According to rev-vdW-DF2, the band of the antisymmetric N-C stretch of CH3 bonded to N (the highest in wavenumber of 3 such; one mode per cell) at the reacting site after the step HfCp(NMe2)3 → Hf(C5H5)(NMe2)2* + NMe2* on bare Si(100), with buckled dimers (p(2×2)) (1.2 nm² cell) (remark: not checked against measurements; the product may have lower forms) has an infrared intensity (per cell, field normal to the surface) of 2.3 km/mol. According to PBEsol, the band of the skeletal bend at Mo bonded to Cl and three O (mixed with the skeletal bend at Ga bonded to three As and O; one mode per cell) at the reacting site after the step O-H* + MoO2Cl2 → O-MoO2Cl* + HCl on GaAs(110) with OH and H coadsorbed one per site on all first-layer Ga and As atoms respectively (slab model with a cell area of 1.4 nm²) (remark: not checked against measurements; the product may have lower forms) has an infrared intensity (per cell, field normal to the surface) of 1.5 km/mol. According to PBEsol, the band of the wag of NH2 bonded to Hf and Si (mixed with the twist of NH2 bonded to Hf and Si; the highest in wavenumber of 3 such; one mode per cell) at the reacting site after the step N-H* + HfCl4 → N-HfCl3* + HCl on β-Si3N4(0001) with 6.0 NH2/nm² and 6.0 NH/nm² (slab model with a cell area of 1.5 nm²) (remark: not checked against measurements; the product may have lower forms; rough, from few k-points) has an infrared intensity (per cell, summed over both in-plane directions) of 68 km/mol. According to PBEsol, the band of the O-H stretch of weakly hydrogen-bonded OH bonded to Si (the higher in wavenumber of 2 such; one mode per cell) at the reacting site after the step O-Hf(C5H5)(OH)2* + H2O → O-Hf(OH)3* + CpH (earlier: HfCp(NMe2)3 binds at O-H and loses NMe2 as HNMe2, then H2O replaces the grafted group's NMe2 with OH, releasing HNMe2 (twice)) on Q³ α-cristobalite SiO2(101) surface (4.9 SiOH nm⁻²) (slab model with a cell area of 1.6 nm²) (remark: not checked against measurements; the product may have lower forms; rough, from few k-points) has an infrared intensity (per cell, summed over both in-plane directions) of 430 km/mol. According to rev-vdW-DF2, the band of the antisymmetric deformation of GeH3 bonded to Si (4 modes per cell) at the reacting site after the step Ge2H6(g) → GeH3* + GeH3* (at the two atoms of one dimer (bare Si and bare Si)) on otherwise H-covered Si0.25Ge0.75(001)-2×1 (2.5 nm² cell) (remark: not checked against measurements; the product may have lower forms) has an infrared intensity (per cell, field normal to the surface) of 3.0 km/mol. According to rev-vdW-DF2, the band of the Al-O stretch of OH bonded to Al, Ga and In (mixed with the Ga-O stretch of O bonded to Al, Ga and In; 2 modes per cell) at the reacting site after the step O-H* + O-AlMe2* → (O)2AlMe* + CH4 (earlier: AlMe3 monomer binds at O-H and loses Me as CH4) on amorphous InGaZnO4 with a surface OH density of 6.9 nm⁻² (slab model with a cell area of 1.2 nm²) (remark: not checked against measurements; one small patch, and a learned potential made the glass; the product may have lower forms) has an infrared intensity (per cell, field normal to the surface) of 5.8 km/mol. According to rev-vdW-DF2, the band of the antisymmetric C-H stretch of CH3 bonded to C (4 modes per cell) at the reacting site after the step ZnEt* → Zn* + Et* (earlier: ZnEt2 dissociates at its bond to Et) on clean Ru(0001) (slab model with a cell area of 1.0 nm²) (remark: not checked against measurements; the product may have lower forms) has an infrared intensity (per cell, field normal to the surface) of 5.9 km/mol. According to rev-vdW-DF2, the band of the symmetric Si-C stretch of CH3 bonded to Si (one mode per cell) at the reacting site after the step O-H* + SiMe2(NMe2)2 → O-SiMe2(NMe2)* + HNMe2 on hydroxylated α-Al2O3(0001) with a bridging OH density of 15.3 nm⁻² (slab model with a cell area of 1.4 nm²) (remark: not checked against measurements; the product may have lower forms) has an infrared intensity (per cell, field normal to the surface) of 0.0 km/mol. According to PBEsol, the band of the N-C stretch of CH2 bonded to two Mo and N (mixed with the N-C stretch of CH3 bonded to N; one mode per cell) at the reacting site after the step NMe2* → MeN=CH2* + H* (earlier: NMe2 is adsorbed alone) on clean Mo(110) (slab model with a cell area of 1.1 nm²) (remark: not checked against measurements; the product may have lower forms) has an infrared intensity (per cell, field normal to the surface) of 2.5 km/mol. At the PBEsol level, the band of the antisymmetric C-H stretch of CH3 bonded to C (2 modes per cell) at the reacting site after the step EtSH → SEt* + H* (EtSH dissociates at a bond to H) on clean Co(0001) (slab model with a cell area of 0.8 nm²) (remark: not checked against measurements; the product may have lower forms) shows an infrared intensity (per cell, field normal to the surface) of 4.8 km/mol. According to PBEsol, the band of the symmetric Mo-O stretch of O bonded to Hf and Mo (one mode per cell) at the reacting site before the step O-MoO2Cl* + H2O → O-MoO2(OH)* + HCl (earlier: MoO2Cl2 binds at O-H and loses Cl as HCl) on hydroxylated m-HfO2(-111) with 2.3 terminal and 2.3 bridging OH groups per nm² (slab model with a cell area of 1.3 nm²) (remark: not checked against measurements) has an infrared intensity (per cell, field normal to the surface) of 51 km/mol. At the r²SCAN+rVV10 level, the band of the Rh-C stretch of CH3 bonded to Al and Rh (one mode per cell) at the reacting site after the step AlMe3 → AlMe2* + Me* on clean Rh(111) (slab model with a cell area of 1.0 nm²) (remark: not checked against measurements; the product may have lower forms) shows an infrared intensity (per cell, field normal to the surface) of 1.8 km/mol.